First-principles data

Q: What does DFT-PBE give for LaOs2Si2 (I4/mmm, tetragonal)?
A: The heat of formation is -0.7 eV per atom.

Q: What does r2SCAN+rVV10 give for AgHgSBr (P4/mmm, tetragonal)?
A: The heat of formation is -0.3 eV per atom.

Task: estimate the DFT-r2SCAN result for LaTaRu4Ge3 (I4mm, tetragonal).
Answer: heat of formation -0.6 eV per atom

Task: estimate the r2SCAN+rVV10 result for PbAu2S2 (C2/c, monoclinic).
Answer: heat of formation -0.3 eV per atom